Calculated properties

Crystal; System; Theory; Remark; Result
clean Si(001)-(2×1); "reaction Ge2H6(g) → GeH3* + GeH3* (dissociative adsorption; the two halves go to facing atoms of two dimer rows) at whichever two nearby dimer atoms give the lowest path (bare Si and bare Si), cell cross-section 2.36 nm² parallel to the surface"; transition-state theory on rev-vdW-DF2//r2SCAN+rVV10; "r2SCAN+rVV10 missed its lab check on barriers; a state with two lone dangling bonds may have a lower, spin-polarized form"; "log10 of the rate in s⁻¹ per unoccupied site for gas-phase reactant at 1 Torr crossing the barrier at 400 °C 1.7; log10 of the rate in s⁻¹ per unoccupied site for gas-phase reactant at 1 Torr crossing the barrier at 600 °C 1.7; log10 of the rate in s⁻¹ per unoccupied site for gas-phase reactant at 1 Torr crossing the barrier at 800 °C 1.8; log10 of the rate in s⁻¹ per unoccupied site for gas-phase reactant at 1 Torr crossing the barrier at 1000 °C 1.9; log₁₀ of the first-order rate constant for reaction from the adsorbed state, in s⁻¹, at 400 °C 8.1; log₁₀ of the first-order rate constant for reaction from the adsorbed state, in s⁻¹, at 600 °C 9.2"
dissociative electron attachment to gas-phase FeI2(CO)2 producing FeI2(CO)⁻ and CO; -; r2SCAN-D4//ωB97X-D3(BJ); "not checked against measurements; a ground state's spin is unsure"; thermodynamic threshold (T = 0 K) -2.20 eV
the gas-phase reaction W(OiPr)6 + H2O → W(OH)(OiPr)5 + iPrOH; -; r2SCAN-D4//PBE0-D3(BJ); "not checked against measurements; the barrier from the reactants' complex may be much higher"; apparent enthalpy barrier of the single step at 298 K, relative to infinitely separated reactants 76.9 kJ mol⁻¹
one extra H2O molecule (intact or dissociated into two OH groups) in amorphous In-Ga-Zn-O (In:Ga:Zn = 3:1:1); at a site beside a void where it rests at charge 0 as two hydroxyls, with O bonded to Ga at 1.89 Å, In at 2.23 Å, and O bonded to Ga at 1.97 Å, In at 2.23 Å, Fermi level at the conduction band minimum, against water vapour; r²SCAN; "a learned potential made the glass; not checked against measurements, and a related check on crystals missed; without dispersion; one site in one model"; formation energy in charge state 0 -1.01 eV